Calculated properties

Formula; Case; Method; Remark; Result
clean TiN(100); reaction CoCp(CO)2 → Co(CO)2* + C5H5* (CoCp(CO)2 = dicarbonyl(cyclopentadienyl)cobalt), 1.16 nm² supercell; optB88-vdW//r2SCAN+rVV10; "r2SCAN+rVV10 missed its lab check on barriers; a higher saddle may lie on the way; a lower path may exist; the saddle may be that of another motion"; transition-state energy relative to the separated reactants -0.98 eV
a-SiO2 (4.1 OH/nm²); "reaction O-H* + MoO2Cl2 → O-MoO2Cl* + HCl at a full inhibitor layer of aniline (bound by aniline + OH* → C6H6N* + H2O; 3.4 per nm²), less one molecule per cell,, 1.45 nm² supercell"; rev-vdW-DF2//r2SCAN+rVV10; "not checked against measurements; one patch of a glass that a learned potential made; the slab has a lower form"; "transition-state energy relative to the separated reactants 0.36 eV; surface reaction barrier starting from the adsorbed state 0.94 eV; ΔE_r for forming the adsorbed products from the non-interacting reactants -0.01 eV; overall energy change of reaction from isolated reactants to isolated products 0.20 eV"
amorphous Si3N4 with 4.3 NH2 and 4.3 NH per 100 Å² of surface; "reaction [C5H7O2]* + Mo(CO)6 → [C5H7O2]Mo(CO)5* + CO at a full inhibitor layer of acetylacetone (enol) (bound by Hacac + NH2* → C5H7O2* + NH3; 3.4 per nm²), less one molecule per cell,, 1.16 nm² supercell"; r2SCAN+rVV10; "not checked against measurements; an unconfirmed saddle; its edge-sharing tetrahedra may be unusually reactive; one patch of a glass that a learned potential made; the slab has a lower form"; "transition-state energy relative to the separated reactants 0.59 eV; surface reaction barrier starting from the adsorbed state 1.24 eV"
bare Cu(111); reaction Ru(EtCp)(NC4H4) → Ru(NC4H4)* + EtCp* (Ru(EtCp)(NC4H4) = (ethylcyclopentadienyl)(pyrrolyl)ruthenium), 0.88 nm² cell; optB88-vdW//r2SCAN+rVV10; "r2SCAN+rVV10 missed its lab check on barriers; crowded by its periodic images; the saddle may be that of another motion"; transition-state energy relative to the separated reactants 1.02 eV
a-Al2O3 (7.2 OH/nm²); reaction MoOCl4 → MoOCl3* + Cl*, 1.11 nm² supercell; rev-vdW-DF2//r2SCAN+rVV10; "r2SCAN+rVV10 missed its lab check on barriers; one patch of a glass that a learned potential made; the saddle may be that of another motion; the slab has a lower form"; transition-state energy relative to the separated reactants -0.12 eV
amorphous phase of Al2SiO5; reaction Si-O + NH3 → Si-NH2 + H-O of one molecule with one Si-O bond, attack on Si in one SiO4 unit, breaking a representative 1.61 Å bond to the O that bridges 1 Si and 1 Al at 150°; r2SCAN on r2SCAN+rVV10 geometries; "barely checked against measurements; a learned potential made the glass; other bonds change too; probably about 0.2 eV too low, to judge by coupled cluster on molecules; the search is unsure in glasses with a metal; the highest of 2 saddles; the attacked bond doesn't fully break; a higher saddle may lie on the way"; energy of the transition state with respect to the separated reactants (free molecule and glass) 2.75 eV
clean Ru(0001); "reaction Ru(C6H6)(chd) → Ru(chd)* + C6H6* (Ru(C6H6)(chd) = (benzene)(1,3-cyclohexadiene)ruthenium) at a full inhibitor layer of acetylacetone (enol) (bound by Hacac → C5H7O2* + ½ H2; 2.5 per nm²), 1.57 nm² supercell"; rev-vdW-DF2//r2SCAN+rVV10; "not checked against measurements; from a constrained structure, not a true saddle; the inhibitors move aside, over an unknown barrier; the true top may be higher"; "transition-state energy relative to the separated reactants 1.81 eV; surface reaction barrier starting from the adsorbed state 2.57 eV; increase in TS energy caused by the inhibitor, relative to the uninhibited surface, each at its best site 4.37 eV"
clean W(110); "reaction MoCp2H2 → C10H11Mo* + H* (by C-H scission; MoCp2H2 = bis(cyclopentadienyl)dihydridomolybdenum) at a full inhibitor layer of bis(dimethylamino)dimethylsilane (bound by SiMe2(NMe2)2 → SiC4H12N* + C2H6N*; 1.3 per nm²), 1.48 nm² supercell"; r2SCAN+rVV10; "not checked against measurements; an unconfirmed saddle; other bonds change too; the inhibitors move aside, over an unknown barrier; the top may be a constrained point on the way into the layer"; "transition-state energy relative to the separated reactants 0.18 eV; surface reaction barrier starting from the adsorbed state 0.87 eV"
fluorosilicate glass (SiOF) with 7% F (modelled as Si36F8O68); reaction Si-F + HBr → Si-Br + HF of one molecule with one Si-F bond, mean over 3 typical bonds; rev-vdW-DF2 on r2SCAN+rVV10 geometries; "barely checked against measurements; the glass is a bond-switching model; probably about 0.2 eV too low, to judge by coupled cluster on molecules"; "energy of the transition state with respect to the separated reactants (free molecule and glass) 1.58 eV; barrier height from the molecule's lowest-energy configuration adjacent to the bond 1.85 eV"
rebonded SB steps on clean Si(001)-(2×1); reaction SiH3CH3(g) → SiH2CH3* + H* (dissociative adsorption) at the two atoms of the upper terrace's last dimer (bare Si and bare Si), 4.73 nm² surface cell; rev-vdW-DF2//r2SCAN+rVV10; "r2SCAN+rVV10 missed its lab check on barriers; the steps were kept buckled, though a level form with spins is lower in some methods"; "transition-state energy relative to the separated reactants -0.10 eV; reverse reaction barrier 1.88 eV"
a-SiN:H with 20 at.% H (Si44N62H26 model); reaction Si-H + HBr → Si-Br + H2 of one molecule with one Si-H bond, one 1.48 Å bond chosen for a low-energy saddle point, first shell of the attacked Si: H at 1.48 Å and N at 1.72, 1.73 and 1.75 Å, first shell of the leaving H: 1 Si; rev-vdW-DF2 on r2SCAN+rVV10 geometries; "barely checked against measurements; the glass is a bond-switching model; probably about 0.2 eV too low, to judge by coupled cluster on molecules"; "energy of the transition state with respect to the separated reactants (free molecule and glass) 0.72 eV; barrier height from the molecule's lowest-energy configuration adjacent to the bond 1.47 eV"
a-HfO2 (6.7 OH/nm²); "reaction [C5H13O2Si]* + Ru(tmm)(CO)3 → [C5H13O2Si]Ru(tmm)(CO)2* + CO (Ru(tmm)(CO)3 = tricarbonyl(trimethylenemethane)ruthenium) at a full inhibitor layer of trimethoxy(propyl)silane (bound by Si(nPr)(OMe)3 + H* → SiC5H13O2* + CH4O; 2.5 per nm²), less one molecule per cell,, 1.19 nm² supercell"; ωB97M-V//r2SCAN+rVV10; "not checked against measurements; an unconfirmed saddle; one patch of a glass that a learned potential made"; "transition-state energy relative to the separated reactants 0.94 eV; surface reaction barrier starting from the adsorbed state 1.67 eV"
OH-covered Cu2O(100) (5.6 bridging OH per nm²), a model for native Cu oxide; "reaction O-H* + HfCl4 → O-HfCl3* + HCl at a full inhibitor layer of 3-hexyne (bound by hexyne + H* → C6H11*; 2.8 per nm²), less one molecule per cell,, 1.43 nm² supercell"; rev-vdW-DF2//r2SCAN+rVV10; "not checked against measurements; an unconfirmed saddle; other bonds change too"; "transition-state energy relative to the separated reactants -0.83 eV; surface reaction barrier starting from the adsorbed state 0.13 eV; increase in TS energy caused by the inhibitor, relative to the uninhibited surface, each at its best site -0.31 eV"
hydrogenated a-SiCN containing 21 atom % H (Si46N32C26H28 supercell); reaction Si-H + H2O → Si-OH + H2 of one molecule with one Si-H bond, at a representative 1.49 Å Si–H bond, with the attacked Si coordinated by 1 H, 1 N and 2 C, and the leaving H by 1 Si; rev-vdW-DF2 on r2SCAN+rVV10 geometries; "barely checked against measurements; the glass is a bond-switching model; this glass's gap and easiest reactions may be those of defects; probably about 0.2 eV too low, to judge by coupled cluster on molecules"; energy of the transition state with respect to the separated reactants (free molecule and glass) 1.40 eV
amorphous phase of LaAlO3; reaction La-O + NH3 → La-NH2 + H-O of one molecule with one La-O bond, typical-bond average, N = 3; rev-vdW-DF2 on r2SCAN+rVV10 geometries; "barely checked against measurements; a learned potential made the glass; probably about 0.2 eV too low, to judge by coupled cluster on molecules; the search is unsure in glasses with a metal; at some sites the attacked bond doesn't fully break; at some sites a higher saddle may lie on the way"; energy of the transition state with respect to the separated reactants (free molecule and glass) 1.95 eV
clean Co(0001); "reaction [C2H5O]* + MoO2Cl2 → Cl* + [C2H5O]MoO2Cl at a full inhibitor layer of ethanol (bound by EtOH → C2H5O* + ½ H2; 5.4 per nm²), 1.47 nm² supercell"; rev-vdW-DF2//r2SCAN+rVV10; "not checked against measurements; the top may be a constrained point on the way into the layer"; transition-state energy relative to the separated reactants -0.04 eV
a-TiO2 (4.1 OH/nm²); "reaction O-H* + TiCl4 → O-TiCl3* + HCl at a full inhibitor layer of aniline (bound by aniline + OH* → C6H6N* + H2O; 2.7 per nm²), less one molecule per cell,, 1.46 nm² supercell"; optB88-vdW//r2SCAN+rVV10; "not checked against measurements; one patch of a glass that a learned potential made"; "transition-state energy relative to the separated reactants -1.02 eV; surface reaction barrier starting from the adsorbed state 0.95 eV; increase in TS energy caused by the inhibitor, relative to the uninhibited surface, each at its best site -0.02 eV; ΔE_r for forming the adsorbed products from the non-interacting reactants -1.27 eV; overall energy change of reaction from isolated reactants to isolated products -0.86 eV"
hydrogenated amorphous silicon carbide (SiC:H) with 42% H (modelled as Si40C44H60); reaction Si-Si + NH3 → Si-NH2 + H-Si of one molecule with one Si-Si bond, at one 2.33 Å bond picked as typical, with the attacked Si bonded to 1 H, 1 C and 2 Si, and the leaving Si to 3 C and 1 Si at angles of 99°, 103° and 114° to the bond; r2SCAN+rVV10; "barely checked against measurements; the glass is a bond-switching model; probably about 0.2 eV too low, to judge by coupled cluster on molecules"; energy of the transition state with respect to the separated reactants (free molecule and glass) 2.76 eV
amorphous WO3 with 4.1 OH per nm² (a model of tungsten's native oxide); "reaction MoCl5 → MoCl4* + Cl* at a full inhibitor layer of bis(dimethylamino)dimethylsilane (bound by SiMe2(NMe2)2 + 2 H* → SiC4H13N* + C2H7N; 2.0 per nm²), less one molecule per cell,, 1.46 nm² cell"; HSE06-D3(BJ)//r2SCAN+rVV10; "not checked against measurements; an unconfirmed saddle; one patch of a glass that a learned potential made"; "transition-state energy relative to the separated reactants -0.83 eV; surface reaction barrier starting from the adsorbed state 1.03 eV; increase in TS energy caused by the inhibitor, relative to the uninhibited surface, each at its best site 0.12 eV"
hydrogenated a-SiCN containing 39 atom % H (Si36N22C28H54 supercell); reaction Si-H + HF → Si-F + H2 of one molecule with one Si-H bond, one representative scissile bond of 1.49 Å, first coordination shells: 1 H and 3 C around the attacked Si, 1 Si around the leaving H; rev-vdW-DF2 on r2SCAN+rVV10 geometries; "barely checked against measurements; the glass is a bond-switching model; probably about 0.2 eV too low, to judge by coupled cluster on molecules"; "energy of the transition state with respect to the separated reactants (free molecule and glass) 1.13 eV; barrier height from the molecule's lowest-energy configuration adjacent to the bond 1.46 eV"
clean Mo(110); "reaction [C6H17N2Si]* + Hf(NMe2)4 → NMe2* + [C6H17N2Si]Hf(NMe2)3* (Hf(NMe2)4 = tetrakis(dimethylamido)hafnium) at a full inhibitor layer of bis(dimethylamino)dimethylsilane (bound by SiMe2(NMe2)2 → SiC6H17N2* + ½ H2; 2.0 per nm²), 1.54 nm² supercell"; rev-vdW-DF2//r2SCAN+rVV10; "not checked against measurements; from a constrained structure, not a true saddle"; "transition-state energy relative to the separated reactants 2.79 eV; surface reaction barrier starting from the adsorbed state 3.35 eV"
amorphous hydrogenated silicon-rich nitride (SiN:H) with 13 atomic percent hydrogen (simulation cell Si52N56H16); reaction Si-Si + HF → Si-F + H-Si of one molecule with one Si-Si bond, reaction at one typical bond 2.33 Å long, with 3 N and 1 Si around the attacked silicon and 2 N and 2 Si around the outgoing one, whose remaining bonds lie 102°, 111° and 134° from the reacting bond; PBE0-D3(BJ) on r2SCAN+rVV10 geometries; "barely checked against measurements; the glass is a bond-switching model; other bonds change too; probably about 0.2 eV too low, to judge by coupled cluster on molecules"; "energy of the transition state with respect to the separated reactants (free molecule and glass) 1.55 eV; barrier height from the molecule's lowest-energy configuration adjacent to the bond 1.89 eV"
hydroxylated m-ZrO2(-111) surface (4.5 bridging OH/nm²); "reaction O-H* + Ru(EtCp)2 → O-Ru(EtCp)* + EtCpH (Ru(EtCp)2 = bis(ethylcyclopentadienyl)ruthenium) at a full inhibitor layer of bis(dimethylamino)dimethylsilane (bound by SiMe2(NMe2)2 + H* → SiC4H12N* + C2H7N; 2.3 per nm²), 1.33 nm² supercell"; optB88-vdW//r2SCAN+rVV10; "not checked against measurements; from a constrained structure, not a true saddle; the reference layer relaxed to a lower form"; "transition-state energy relative to the separated reactants 6.03 eV; surface reaction barrier starting from the adsorbed state 6.81 eV; increase in TS energy caused by the inhibitor, relative to the uninhibited surface, each at its best site 5.50 eV"
amorphous phase of GeS2; reaction S-S + HF → S-F + H-S of one molecule with one S-S bond, at one 2.06 Å bond picked for a low transition state, with the attacked S bonded to 2 S, and the leaving S to 1 S and 1 Ge at an angle of 96° to the bond; r2SCAN on r2SCAN+rVV10 geometries; "barely checked against measurements; a learned potential made the glass; other bonds change too; probably about 0.2 eV too low, to judge by coupled cluster on molecules"; "energy of the transition state with respect to the separated reactants (free molecule and glass) 1.96 eV; barrier height from the molecule's lowest-energy configuration adjacent to the bond 2.19 eV"